Calculated properties

Within LAK on r²SCAN geometries, a Ga atom (bonded to 4 O; 3.24 Å from the defect) at an O vacancy holding two H (charge 0; as two H on metals; the missing O was bonded to 2 In and 1 Ga; nearest metals In at 1.8 Å, Ga at 1.8 Å, In at 2.3 Å, Ga at 3.1 Å and Ga at 3.2 Å) in amorphous oxide with a metal composition of In:Ga:Zn = 1:3:2 (remark: such values missed their lab check; a learned potential made the glass) is found to have a ⁷¹Ga quadrupolar coupling constant C_Q of 22.9 MHz.

Within r2SCAN, a Ga atom (neighbours O at 1.87, 1.89, 1.95 and 1.98 Å; H at 1.93 Å; nearest metal In at 3.03 Å; 1.93 Å from the defect) at an O vacancy holding one H (charge -1; as H on metal; the missing O was bonded to 3 In and 1 Ga; nearest metals In at 1.7 Å, Ga at 2.2 Å, In at 2.2 Å, Ga at 2.5 Å and Ga at 3.5 Å) in a-InGaO (In:Ga = 2:1) (remark: such values missed their lab check; a learned potential made the glass; metals trap two of the electrons, and in HSE06 such forms are almost never as stable as charge +1) is found to have a ⁷¹Ga quadrupolar coupling constant C_Q of 10.3 MHz and a ηQ of 0.38.

Within LAK on r²SCAN geometries, a Ga atom (bonded to 5 O; 3.73 Å from the defect) at interstitial H (charge +1; as a hydroxyl; nearest metals Ga at 2.4 Å, Ga at 2.5 Å, Ga at 2.5 Å, Ga at 2.6 Å and Zn at 2.8 Å) in InGaZnO4 (amorphous, low density, 5.24 g/cm³) (remark: such values missed their lab check; a learned potential made the glass) is found to have a ⁷¹Ga quadrupolar coupling constant C_Q of -21.1 MHz.

A Ga atom (bonded to 6 O at 1.88 to 2.07 Å) in a-InGaO (In:Ga = 1:5) (defect-free, melt-quenched sample 1) was studied in LAK on r²SCAN geometries (remark: such values missed their lab check; a learned potential made the glass), where its ⁷¹Ga quadrupolar coupling constant C_Q equals -9.8 MHz.

A Ga atom (bonded to 4 O; 2.26 Å from the defect) at an O vacancy (charge 0; the missing O was bonded to 3 Ga; nearest metals Ga at 1.4 Å, Ga at 1.6 Å, Ga at 2.3 Å, Ga at 3.4 Å and Zn at 3.4 Å) in a-GaZnO (Ga:Zn = 2:1) was studied in r2SCAN (remark: such values missed their lab check; a learned potential made the glass), where its ⁷¹Ga quadrupolar coupling constant C_Q equals 30.1 MHz and its ηQ equals 0.72.

Within HSE06 on r²SCAN geometries, a Ga atom (neighbours O at 1.87, 1.91, 1.95, 1.95 and 2.04 Å; nearest metal In at 2.99 Å; 2.52 Å from the defect) at interstitial H (charge +1; as a hydroxyl; nearest metals Ga at 2.4 Å, In at 2.5 Å, Ga at 2.5 Å, In at 2.6 Å and In at 3.3 Å) in a-InGaO (In:Ga = 3:1) (remark: such values missed their lab check; a learned potential made the glass) is found to have a ⁷¹Ga quadrupolar coupling constant C_Q of 13.2 MHz and a ηQ of 0.40.

Within r2SCAN, a Ga atom (bonded to 4 O; 3.27 Å from the defect) at an O vacancy (charge 0; the missing O was bonded to 3 Ga; nearest metals Ga at 1.3 Å, Ga at 1.7 Å, Ga at 3.0 Å, Ga at 3.2 Å and Ga at 3.3 Å) in Ga2O3 (amorphous) (remark: such values missed their lab check; a learned potential made the glass; includes a lasting rearrangement of the glass) is found to have a ⁷¹Ga quadrupolar coupling constant C_Q of -8.7 MHz and a ηQ of 0.88.

A Ga atom (bonded to 5 O; 4.00 Å from the defect) at interstitial H (charge -1; as H on metal; nearest metals In at 1.8 Å, Zn at 1.9 Å, In at 2.7 Å, Zn at 2.8 Å and Zn at 3.6 Å) in amorphous In-Ga-Zn oxide (In:Ga:Zn = 5:1:3) was studied in LAK on r²SCAN geometries (remark: such values missed their lab check; a learned potential made the glass; usually not the lowest form at this charge), where its ⁷¹Ga quadrupolar coupling constant C_Q equals -25.7 MHz.

A Ga atom (bonded to 5 O at 1.84 to 2.22 Å) in a-GaZnO (Ga:Zn = 5:1) (defect-free, melt-quenched sample 1) was studied in r²SCAN with semicore states (remark: such values missed their lab check; a learned potential made the glass), where its ⁷¹Ga quadrupolar coupling constant C_Q equals 27.6 MHz.

A Ga atom (bonded to 5 O at 1.86 to 2.12 Å) in amorphous oxide with a metal composition of In:Ga:Zn = 3:1:2 (defect-free, melt-quenched sample 6) was studied in HSE06 on r²SCAN geometries (remark: such values missed their lab check; a learned potential made the glass; the sign means little, as η is near 1), where its ⁷¹Ga quadrupolar coupling constant C_Q equals 9.7 MHz.

A Ga atom (neighbours O at 1.80, 1.83 and 1.94 Å; H at 1.58 Å; nearest metal Zn at 2.93 Å; 1.58 Å from the defect) at an O vacancy holding two H (charge +2; as one H on metal and a hydroxyl; the missing O was bonded to 1 In, 1 Ga and 2 Zn; nearest metals Ga at 1.8 Å, Zn at 2.1 Å, In at 2.5 Å, Zn at 2.9 Å and Zn at 3.5 Å) in amorphous oxide with a metal composition of In:Ga:Zn = 4:2:3 was studied in LAK on r²SCAN geometries (remark: such values missed their lab check; a learned potential made the glass), where its ⁷¹Ga quadrupolar coupling constant C_Q equals 24.7 MHz and its ηQ equals 0.33.

A Ga atom (bonded to 4 O; 3.61 Å from the defect) at interstitial H (charge -1; as a hydroxyl; nearest metals Ga at 2.4 Å, Zn at 2.4 Å, Zn at 2.7 Å, Zn at 3.1 Å and Zn at 3.2 Å) in a-GaZnO (Ga:Zn = 1:1) was studied in HSE06 on r²SCAN geometries (remark: such values missed their lab check; a learned potential made the glass; metals trap two of the electrons, and in HSE06 such forms are almost never as stable as charge +1; includes a lasting rearrangement of the glass), where its ⁷¹Ga quadrupolar coupling constant C_Q equals 14.7 MHz.